Relaxed structures from a DFT study of interstitial C near the interface of nitrided SiO2 on 4H-SiC(11-20)

They can include metastable forms and reference structures, such as a clean host or a free molecule. Learned potentials proposed many of the starting structures, and made any amorphous part.

A periodic cell (C69H4N12O60Si107, charge +2), relaxed in r2SCAN:
252
Lattice="10.6618 0 0 0 10.0772 0 0.2082 1.0451 27.3764" pbc="T T T"
C 2.703 2.136 0.544
Si 2.608 0.178 0.561
Si 0.928 2.89 0.606
Si 7.993 0.409 0.698
Si 4.565 5.29 0.75
Si 9.926 5.39 0.655
Si 6.172 7.825 0.685
Si 0.901 7.852 0.725
C 6.278 9.697 0.687
Si 6.248 2.861 0.761
N 0.851 4.649 0.842
N 0.979 9.614 0.832
N 7.83 2.158 0.902
N 6.188 4.613 0.89
N 4.599 7.042 0.896
N 9.98 7.143 0.886
Si 0.045 0.256 2.134
C 0.02 2.14 2.117
C 8.913 4.675 2.115
C 7.172 7.179 2.145
Si 8.944 7.809 2.148
C 3.592 9.666 2.113
C 8.935 9.708 2.143
Si 5.352 0.273 2.176
C 5.326 2.154 2.236
Si 3.561 2.749 2.173
Si 8.891 2.786 2.154
C 3.558 4.648 2.203
Si 1.792 5.278 2.182
Si 7.145 5.291 2.177
C 1.84 7.162 2.189
Si 3.609 7.764 2.163
Si 2.689 0.232 3.673
Si 8.049 0.257 3.71
C 2.674 2.123 3.715
C 8.046 2.157 3.742
Si 0.897 2.763 3.7
Si 6.254 2.77 3.744
C 0.916 4.655 3.746
Si 4.477 5.263 3.731
Si 9.798 5.284 3.707
C 4.496 7.171 3.743
C 9.781 7.189 3.734
Si 0.896 7.818 3.68
Si 6.273 7.81 3.708
C 0.909 9.702 3.717
C 6.264 9.696 3.719
C 6.266 4.667 3.75
C 1.785 7.192 5.219
Si 3.55 7.842 5.163
Si 5.386 0.249 5.254
Si 10.697 0.252 5.253
C 5.369 2.136 5.287
C 10.696 2.139 5.268
Si 3.585 2.74 5.253
Si 8.919 2.767 5.275
C 3.592 4.631 5.265
C 8.915 4.659 5.269
Si 1.817 5.279 5.284
Si 7.136 5.278 5.28
C 7.111 7.18 5.29
Si 8.909 7.809 5.265
C 3.598 9.695 5.259
C 8.922 9.693 5.27
Si 0.868 7.838 6.719
C 2.71 2.134 6.823
C 8.04 2.142 6.829
Si 0.923 2.748 6.807
Si 6.264 2.757 6.82
C 0.917 4.64 6.815
C 6.26 4.653 6.832
Si 4.456 5.173 6.818
Si 9.806 5.269 6.809
C 9.806 7.171 6.811
Si 6.306 7.836 6.84
C 0.936 9.692 6.823
C 6.256 9.694 6.816
Si 2.709 10.329 6.803
Si 8.054 10.329 6.813
C 4.35 7.157 6.894
C 2.949 6.649 7.184
C 1.971 7.15 8.246
Si 1.836 5.176 8.341
C 5.394 2.143 8.366
C 10.714 2.135 8.362
Si 3.611 2.72 8.386
Si 8.932 2.759 8.373
C 3.628 4.596 8.408
C 8.934 4.652 8.36
Si 7.157 5.273 8.369
C 7.155 7.175 8.357
Si 8.948 7.809 8.353
C 8.94 9.691 8.357
C 3.617 9.754 8.377
Si 10.712 10.326 8.374
Si 5.42 10.351 8.369
Si 3.721 7.961 8.558
C 2.716 2.14 9.936
C 8.053 2.141 9.918
Si 0.933 2.748 9.916
Si 6.278 2.768 9.912
C 0.949 4.643 9.899
C 6.287 4.658 9.912
Si 4.517 5.258 9.931
Si 9.833 5.268 9.902
C 9.882 7.172 9.861
Si 0.972 7.831 9.943
Si 6.329 7.813 9.924
C 0.962 9.691 9.915
C 6.29 9.694 9.892
Si 8.07 10.328 9.914
C 4.549 7.175 9.962
Si 2.727 10.347 9.957
C 10.718 2.131 11.449
C 5.394 2.154 11.434
C 8.944 4.647 11.449
Si 1.848 5.259 11.444
C 1.88 7.172 11.405
C 7.216 7.185 11.426
Si 8.999 7.807 11.44
C 8.958 9.695 11.445
Si 5.417 10.334 11.439
Si 3.606 2.769 11.487
Si 8.932 2.75 11.479
C 3.633 4.663 11.455
Si 7.173 5.286 11.459
Si 3.656 7.809 11.51
C 3.626 9.701 11.474
Si 10.728 10.316 11.5
C 8.037 2.132 13.049
Si 0.907 2.725 13.031
Si 6.269 2.777 13.002
C 0.948 4.629 12.981
C 6.286 4.667 13.027
Si 4.503 5.293 13.027
Si 9.861 5.285 12.976
C 4.58 7.177 13.039
C 9.911 7.174 12.959
Si 1.009 7.797 12.991
Si 6.348 7.806 13.001
C 6.311 9.697 12.962
Si 2.721 10.347 13.038
Si 8.086 10.305 13.03
C 2.683 2.151 13.056
C 0.968 9.682 13.082
N 2.04 7.107 14.225
N 10.589 2.007 14.33
N 5.241 2.145 14.265
N 3.509 4.629 14.322
N 7.349 7.141 14.283
N 9.03 9.583 14.349
Si 1.901 5.372 14.427
Si 5.369 10.46 14.399
Si 3.662 2.877 14.502
Si 7.26 5.381 14.491
Si 3.61 7.828 14.513
Si 8.957 7.824 14.456
C 3.668 9.692 14.502
Si 9.008 2.772 14.559
C 9.017 4.674 14.555
Si 10.615 10.333 14.59
H 3.164 10.046 15.413
O 6.38 10.108 15.588
O 0.937 5.16 15.732
O 9.676 7.115 15.748
H 8.421 2.27 15.818
O 6.465 4.93 15.814
Si 9.998 5.503 15.941
O 4.191 7.308 15.923
O 3.158 2.518 16.012
O 0.462 9.883 16.082
O 4.165 4.676 17.128
Si 5.747 5.043 17.25
Si 6.412 10.012 17.18
Si 3.343 3.32 17.441
O 9.543 5.051 17.416
Si 4.649 7.59 17.456
O 5.145 9.117 17.616
O 7.793 9.333 17.592
Si 0.544 9.966 17.73
O 6.413 1.415 17.767
O 5.856 6.561 17.774
O 0.391 1.445 18.098
O 1.899 3.577 18.08
O 6.422 3.99 18.257
O 1.972 9.433 18.262
O 4.229 2.504 18.528
O 3.43 7.329 18.474
O 10.092 9.135 18.574
Si 5.84 2.558 18.731
Si 0.941 2.652 19.008
Si 9.872 5.014 19.006
Si 8.538 9.269 19.023
O 0.431 6.04 19.318
O 10.319 3.525 19.444
Si 2.749 8.507 19.351
O 7.888 8.007 19.788
O 8.611 5.477 19.915
O 8.272 10.575 19.952
O 3.952 9.314 20.06
O 6.319 2.316 20.234
O 1.817 2.125 20.252
O 1.779 7.914 20.502
Si 0.657 6.787 20.745
Si 8.427 6.855 20.774
Si 7.214 1.188 20.977
O 9.894 7.395 21.235
Si 4.561 9.774 21.48
O 6.147 10.136 21.468
Si 2.343 1.819 21.733
O 3.738 1.03 21.85
O 1.039 5.709 21.898
O 7.454 6.622 22.033
O 8.065 1.943 22.133
O 1.157 0.967 22.452
O 4.29 8.575 22.533
O 2.624 3.163 22.601
O 9.684 4.108 22.64
O 7 4.206 22.933
Si 8.328 3.271 23.031
Si 0.181 5.15 23.156
Si 6.827 5.781 23.281
O 5.292 6.292 23.554
Si 4.931 7.869 23.828
O 10.175 6.359 23.97
Si 1.011 10.837 24.045
O 6.381 8.526 24.052
Si 2.302 3.382 24.167
O 1.2 4.541 24.248
O 10.129 10.701 24.439
O 1.905 9.581 24.496
O 8.586 2.788 24.569
O 7.673 5.976 24.665
O 1.641 2.049 24.806
O 7.551 10.52 25.027
O 3.595 3.73 25.065
Si 9.081 6.651 25.094
O 4.004 8.209 25.135
O 8.878 8.252 25.052
Si 8.89 1.329 25.177
Si 7.424 8.929 25.182
Si 2.84 9.163 25.735
Si 4.029 3.994 26.584
O 9.51 6.114 26.572
O 6.895 8.393 26.617
O 3.377 10.479 26.606
O 9.164 1.322 26.775
O 5.578 3.475 26.821
H 0.383 3.619 26.758
O 4.09 5.621 26.828
O 1.865 8.369 26.769
H 5.948 11.087 27.17

A periodic cell (C69H4N12O60Si107, charge +3, net moment 1 μB), relaxed in r2SCAN:
252
Lattice="10.6618 0 0 0 10.0772 0 0.2082 1.0451 27.3764" pbc="T T T"
Si 2.604 0.177 0.545
C 2.701 2.135 0.536
Si 0.926 2.885 0.59
Si 9.921 5.388 0.641
Si 7.993 0.408 0.686
Si 4.565 5.287 0.739
Si 6.173 7.825 0.673
Si 0.896 7.851 0.708
C 6.276 9.697 0.681
Si 6.247 2.86 0.75
N 0.847 4.645 0.833
N 0.977 9.611 0.827
N 7.827 2.156 0.899
N 6.185 4.611 0.887
N 4.6 7.04 0.895
N 9.978 7.14 0.882
Si 0.041 0.253 2.122
C 0.018 2.137 2.11
Si 8.889 2.784 2.144
C 8.91 4.674 2.109
C 7.169 7.179 2.142
Si 3.603 7.766 2.142
Si 8.941 7.809 2.137
C 3.59 9.666 2.107
C 8.932 9.707 2.138
Si 5.35 0.274 2.165
C 5.325 2.154 2.232
Si 3.559 2.747 2.16
C 3.556 4.646 2.198
Si 1.791 5.276 2.161
Si 7.143 5.291 2.167
C 1.837 7.16 2.178
Si 2.685 0.235 3.658
Si 8.048 0.258 3.701
C 2.672 2.124 3.71
C 8.045 2.157 3.739
Si 0.892 2.755 3.686
Si 6.253 2.769 3.736
C 0.908 4.648 3.727
C 6.263 4.667 3.749
Si 4.475 5.26 3.72
Si 9.791 5.283 3.694
C 4.496 7.168 3.735
C 9.78 7.187 3.728
Si 0.892 7.812 3.662
Si 6.276 7.812 3.698
C 0.908 9.697 3.713
C 6.262 9.696 3.715
Si 3.522 7.861 5.105
Si 5.387 0.249 5.245
Si 10.696 0.253 5.244
Si 3.581 2.733 5.247
Si 1.799 5.259 5.248
C 1.781 7.182 5.21
C 5.368 2.137 5.285
C 10.696 2.139 5.264
Si 8.919 2.766 5.268
C 3.584 4.635 5.268
C 8.919 4.659 5.266
Si 7.142 5.279 5.269
C 7.115 7.181 5.286
Si 8.913 7.811 5.255
C 3.595 9.696 5.256
C 8.922 9.693 5.268
Si 0.858 7.846 6.692
C 2.711 2.131 6.822
C 8.043 2.143 6.828
Si 0.924 2.743 6.802
Si 6.267 2.747 6.817
C 0.928 4.644 6.809
C 6.274 4.652 6.83
Si 4.481 5.12 6.811
Si 9.807 5.27 6.805
C 9.808 7.172 6.812
Si 6.335 7.846 6.833
C 0.935 9.692 6.821
C 6.253 9.698 6.815
Si 2.706 10.328 6.799
Si 8.058 10.331 6.81
C 4.379 7.153 6.88
C 3.051 6.871 7.214
C 2.015 7.124 8.172
C 5.396 2.146 8.367
C 10.716 2.139 8.361
Si 3.611 2.717 8.386
Si 8.932 2.761 8.376
C 3.619 4.601 8.386
C 8.938 4.655 8.36
Si 1.826 5.144 8.355
Si 7.162 5.275 8.375
C 7.157 7.177 8.359
Si 8.951 7.816 8.354
C 8.94 9.694 8.359
C 3.618 9.765 8.384
Si 10.71 10.329 8.371
Si 5.428 10.357 8.374
Si 3.722 8.001 8.653
C 2.716 2.149 9.939
C 8.054 2.146 9.921
Si 0.932 2.747 9.921
Si 6.279 2.77 9.917
C 0.945 4.651 9.906
C 6.285 4.661 9.911
Si 4.514 5.255 9.931
Si 9.826 5.27 9.91
C 9.877 7.176 9.867
Si 6.341 7.819 9.934
C 0.962 9.703 9.919
C 6.291 9.698 9.897
Si 8.072 10.334 9.921
C 4.56 7.171 9.989
Si 0.931 7.862 10.016
Si 2.726 10.361 9.974
C 5.394 2.159 11.437
C 1.882 7.176 11.416
C 7.216 7.188 11.435
Si 5.419 10.34 11.45
C 10.718 2.14 11.454
Si 3.606 2.773 11.498
Si 8.929 2.755 11.488
C 3.631 4.667 11.455
C 8.942 4.652 11.454
Si 1.847 5.26 11.458
Si 7.17 5.289 11.468
Si 3.658 7.817 11.54
Si 8.992 7.815 11.46
C 3.626 9.706 11.482
C 8.957 9.701 11.451
Si 10.722 10.327 11.52
Si 0.907 2.73 13.044
Si 6.269 2.781 13.011
C 0.947 4.634 12.987
C 6.285 4.672 13.03
Si 4.504 5.297 13.037
Si 9.858 5.289 12.988
C 9.909 7.18 12.969
Si 1.002 7.807 13.018
Si 6.347 7.812 13.016
C 6.31 9.702 12.969
Si 8.084 10.312 13.044
C 8.036 2.138 13.055
C 2.683 2.157 13.061
C 4.58 7.182 13.053
C 0.966 9.689 13.09
Si 2.72 10.354 13.054
N 2.041 7.111 14.231
N 10.587 2.012 14.335
N 5.24 2.149 14.268
N 3.507 4.632 14.323
N 7.349 7.145 14.29
Si 1.901 5.375 14.439
N 9.029 9.588 14.355
Si 5.369 10.465 14.414
Si 3.663 2.881 14.515
Si 7.258 5.384 14.504
Si 3.61 7.835 14.534
Si 8.953 7.831 14.474
C 3.667 9.698 14.513
Si 9.006 2.779 14.572
C 9.017 4.679 14.562
Si 10.614 10.34 14.607
H 3.165 10.053 15.425
O 6.385 10.108 15.592
O 0.935 5.163 15.737
H 8.417 2.272 15.826
O 6.459 4.927 15.817
O 9.678 7.119 15.755
O 4.191 7.307 15.933
O 3.156 2.519 16.017
Si 9.996 5.506 15.957
O 0.466 9.879 16.085
O 4.165 4.674 17.128
Si 6.417 10.011 17.189
Si 5.747 5.04 17.261
O 9.536 5.047 17.421
Si 3.343 3.32 17.453
Si 4.653 7.588 17.471
O 5.147 9.116 17.616
O 7.798 9.329 17.591
Si 0.547 9.961 17.741
O 6.415 1.416 17.766
O 5.861 6.559 17.776
O 0.392 1.442 18.093
O 1.894 3.577 18.079
O 6.424 3.986 18.261
O 1.976 9.426 18.26
O 4.231 2.5 18.531
O 3.432 7.323 18.481
O 10.094 9.128 18.576
Si 5.843 2.554 18.738
Si 0.939 2.648 19.009
Si 9.867 5.007 19.017
Si 8.54 9.262 19.027
O 0.426 6.034 19.32
O 10.314 3.516 19.444
Si 2.748 8.502 19.358
O 7.887 7.998 19.785
O 8.604 5.469 19.92
O 8.273 10.568 19.953
O 3.953 9.309 20.06
O 1.82 2.118 20.246
O 6.321 2.308 20.238
O 1.775 7.911 20.504
Si 0.654 6.783 20.747
Si 8.423 6.849 20.776
Si 7.216 1.179 20.981
O 9.89 7.388 21.238
Si 4.561 9.77 21.481
O 6.148 10.127 21.471
Si 2.345 1.814 21.727
O 3.74 1.027 21.849
O 1.039 5.702 21.898
O 7.447 6.618 22.034
O 8.066 1.933 22.139
O 1.157 0.963 22.445
O 4.285 8.572 22.534
O 2.621 3.16 22.593
O 9.681 4.103 22.637
O 6.997 4.197 22.932
Si 8.326 3.265 23.029
Si 0.179 5.142 23.152
Si 6.821 5.772 23.277
O 5.287 6.284 23.555
Si 4.93 7.861 23.823
O 10.175 6.352 23.969
O 6.378 8.522 24.049
Si 1.011 10.832 24.036
Si 2.298 3.376 24.158
O 1.194 4.531 24.249
O 10.131 10.695 24.437
O 1.903 9.573 24.489
O 8.586 2.786 24.57
O 7.666 5.97 24.663
O 1.646 2.039 24.803
O 7.551 10.516 25.035
O 3.593 3.727 25.056
Si 9.076 6.644 25.083
O 4.007 8.201 25.136
O 8.879 8.246 25.052
Si 8.892 1.326 25.169
Si 7.425 8.923 25.173
Si 2.84 9.156 25.721
Si 4.028 3.992 26.569
O 9.5 6.108 26.568
O 6.897 8.386 26.614
O 3.376 10.471 26.603
H 0.377 3.611 26.748
O 9.169 1.321 26.772
O 5.575 3.473 26.817
O 4.086 5.618 26.825
O 1.866 8.364 26.763
H 5.948 11.085 27.161

A periodic cell (C69H4N12O60Si107, charge +3, net moment 1 μB), relaxed in r2SCAN:
252
Lattice="10.6618 0 0 0 10.0772 0 0.2082 1.0451 27.3764" pbc="T T T"
Si 2.65 0.191 0.536
C 2.74 2.144 0.527
Si 0.968 2.892 0.59
Si 9.965 5.392 0.645
Si 8.041 0.414 0.682
Si 6.288 2.865 0.74
Si 4.614 5.294 0.723
Si 6.238 7.828 0.656
Si 0.953 7.86 0.733
C 6.326 9.7 0.673
N 0.891 4.652 0.844
N 1.026 9.615 0.84
N 7.869 2.162 0.898
N 6.231 4.616 0.879
N 4.66 7.047 0.868
N 10.043 7.144 0.897
Si 0.081 0.256 2.127
C 0.057 2.139 2.112
Si 3.598 2.755 2.148
Si 8.924 2.788 2.149
C 8.955 4.681 2.115
C 7.245 7.181 2.13
Si 3.673 7.777 2.114
Si 9.012 7.817 2.148
C 3.635 9.675 2.094
C 8.98 9.711 2.143
Si 5.397 0.282 2.153
C 5.362 2.161 2.22
C 3.6 4.656 2.188
Si 1.838 5.273 2.172
Si 7.187 5.291 2.164
C 1.905 7.162 2.227
Si 2.726 0.262 3.639
Si 8.089 0.266 3.707
C 2.701 2.133 3.69
C 8.077 2.163 3.735
Si 0.92 2.745 3.695
Si 6.287 2.777 3.728
C 0.942 4.652 3.731
C 6.298 4.673 3.739
Si 4.511 5.251 3.718
Si 9.825 5.282 3.713
C 4.575 7.171 3.676
Si 0.958 7.849 3.667
Si 6.359 7.819 3.671
C 0.959 9.701 3.741
C 6.303 9.704 3.703
C 9.874 7.191 3.77
Si 3.777 8.005 5.022
Si 5.44 0.284 5.239
Si 3.607 2.712 5.245
C 3.627 9.77 5.233
Si 0.054 0.255 5.275
C 0.054 2.141 5.266
C 5.399 2.15 5.269
Si 8.936 2.767 5.278
C 3.615 4.598 5.257
C 8.939 4.662 5.268
Si 1.82 5.131 5.284
Si 7.164 5.279 5.272
C 7.166 7.183 5.256
Si 8.959 7.821 5.282
C 8.944 9.699 5.272
C 1.984 7.138 5.419
C 2.982 6.887 6.4
C 2.713 2.134 6.811
C 8.044 2.147 6.824
Si 0.925 2.744 6.827
Si 6.268 2.753 6.824
C 0.928 4.646 6.833
C 6.273 4.659 6.817
Si 4.481 5.13 6.831
Si 9.807 5.271 6.826
C 4.323 7.146 6.766
C 9.806 7.174 6.829
Si 6.351 7.855 6.784
C 0.938 9.697 6.827
C 6.256 9.702 6.802
Si 2.711 10.331 6.827
Si 8.063 10.335 6.823
Si 0.849 7.855 6.958
C 7.108 7.18 8.331
C 5.369 2.143 8.351
C 10.7 2.141 8.364
Si 3.588 2.745 8.386
Si 8.918 2.765 8.387
C 3.587 4.647 8.373
C 8.919 4.657 8.362
Si 1.804 5.265 8.392
Si 7.142 5.279 8.378
C 1.784 7.186 8.422
Si 8.91 7.812 8.386
C 3.596 9.698 8.362
C 8.924 9.694 8.364
Si 5.383 10.333 8.372
Si 10.696 10.335 8.407
Si 3.527 7.859 8.534
C 2.693 2.143 9.921
C 8.027 2.144 9.917
Si 0.91 2.759 9.933
Si 6.251 2.768 9.914
C 0.914 4.649 9.911
C 6.255 4.66 9.902
Si 4.482 5.271 9.931
Si 9.795 5.276 9.93
C 4.492 7.174 9.927
C 9.79 7.176 9.905
Si 6.265 7.818 9.916
C 0.921 9.697 9.941
C 6.259 9.697 9.887
Si 8.039 10.331 9.929
Si 0.892 7.816 9.978
Si 2.694 10.334 9.955
C 5.363 2.156 11.429
C 3.595 4.663 11.447
C 1.82 7.18 11.445
C 7.148 7.189 11.424
Si 5.38 10.334 11.444
C 10.684 2.139 11.456
Si 3.574 2.771 11.491
Si 8.899 2.754 11.494
C 8.901 4.648 11.46
Si 1.808 5.27 11.466
Si 7.13 5.291 11.467
Si 3.597 7.81 11.505
Si 8.931 7.81 11.467
C 3.59 9.703 11.47
C 8.917 9.7 11.456
Si 10.691 10.324 11.519
Si 0.871 2.731 13.045
Si 6.233 2.779 13.006
C 0.909 4.633 12.995
C 6.244 4.669 13.025
Si 4.461 5.296 13.029
Si 9.821 5.29 12.992
C 4.528 7.179 13.03
C 9.861 7.179 12.976
Si 0.965 7.8 13.021
Si 6.292 7.807 13.005
C 6.27 9.699 12.965
Si 2.682 10.349 13.044
Si 8.046 10.309 13.045
C 8 2.135 13.055
C 2.648 2.154 13.054
C 0.928 9.687 13.094
N 10.551 2.011 14.337
N 5.204 2.147 14.262
N 3.469 4.631 14.322
N 1.994 7.112 14.258
N 7.3 7.143 14.283
Si 1.861 5.377 14.446
N 8.991 9.586 14.36
Si 5.331 10.463 14.407
Si 3.627 2.881 14.507
Si 7.218 5.382 14.496
Si 3.568 7.83 14.519
Si 8.908 7.827 14.474
C 3.631 9.695 14.506
Si 8.969 2.775 14.571
C 8.976 4.676 14.563
Si 10.579 10.336 14.602
H 3.124 10.049 15.415
O 6.354 10.117 15.587
O 0.892 5.156 15.744
H 8.38 2.268 15.825
O 6.426 4.916 15.812
O 9.623 7.113 15.763
O 4.186 7.303 15.909
O 3.13 2.517 16.016
Si 9.954 5.502 15.955
O 0.44 9.878 16.083
O 4.141 4.671 17.134
Si 6.395 10.008 17.181
Si 5.723 5.036 17.256
O 9.502 5.038 17.425
Si 4.636 7.584 17.446
Si 3.323 3.313 17.45
O 5.127 9.112 17.608
O 7.775 9.321 17.588
Si 0.53 9.958 17.732
O 6.402 1.408 17.774
O 5.841 6.556 17.769
O 0.368 1.436 18.098
O 1.878 3.569 18.087
O 6.403 3.986 18.261
O 1.962 9.435 18.263
O 4.214 2.494 18.531
O 3.409 7.319 18.453
O 10.081 9.118 18.567
Si 5.826 2.552 18.735
Si 0.919 2.641 19.009
Si 9.85 4.999 19.012
Si 8.529 9.261 19.015
O 0.413 6.024 19.312
Si 2.74 8.495 19.341
O 10.298 3.511 19.451
O 7.888 8.002 19.795
O 8.596 5.466 19.929
O 8.275 10.573 19.94
O 3.955 9.283 20.055
O 6.312 2.309 20.238
O 1.799 2.107 20.25
O 1.775 7.9 20.494
Si 0.657 6.771 20.735
Si 8.428 6.85 20.777
Si 7.216 1.179 20.966
O 9.898 7.375 21.245
Si 4.573 9.759 21.462
O 6.159 10.116 21.456
Si 2.359 1.8 21.714
O 3.759 1.022 21.824
O 1.055 5.689 21.885
O 7.462 6.623 22.047
O 8.064 1.929 22.134
O 1.196 0.934 22.457
O 4.303 8.575 22.538
O 2.643 3.144 22.585
O 9.695 4.093 22.628
O 7.013 4.198 22.945
Si 8.338 3.26 23.02
Si 0.2 5.125 23.137
Si 6.845 5.774 23.286
O 5.314 6.289 23.574
Si 4.963 7.869 23.819
O 10.208 6.332 23.971
O 6.413 8.531 24.043
Si 1.046 10.818 24.045
Si 2.327 3.363 24.147
O 1.21 4.506 24.238
O 10.162 10.701 24.438
O 1.905 9.548 24.533
O 8.607 2.787 24.566
O 7.695 5.972 24.674
O 1.695 2.023 24.807
O 3.621 3.732 25.046
O 8.924 8.247 25.028
O 7.588 10.517 25.044
Si 9.11 6.642 25.077
O 4.053 8.212 25.143
Si 8.925 1.333 25.166
Si 7.471 8.923 25.156
Si 2.887 9.157 25.735
Si 4.067 3.998 26.553
O 9.541 6.128 26.573
O 6.964 8.381 26.605
O 3.42 10.486 26.598
O 9.216 1.331 26.77
O 5.614 3.479 26.807
H 0.409 3.628 26.751
O 4.128 5.623 26.816
O 1.96 8.357 26.822
H 6.005 11.085 27.149
